In2SbBi (space group I-42d) | r2SCAN | formation energy -0.16 eV/atom